First-principles data

Formula, Symmetry, System, Method, Result
PtPd5, P-6m2, -, HSE, density of states within about 0.2 eV of the Fermi energy 1.542 states/eV per atom
HgTl2SnI4, No. 12, -, GGA-PBEsol, volume 36.8 A^3/atom
Cu4As, I4/m, "(101) surface, 9.3 Å film", r²SCAN, density of states within about 0.2 eV of the Fermi energy 0.250 states/eV per atom
Y6ScAlN8, No. 10, -, HISS+SOC, calculated max. energy gap near E_F 1.672 eV; calculated HOMO-LUMO energy gap ΔE_HL 1.672 eV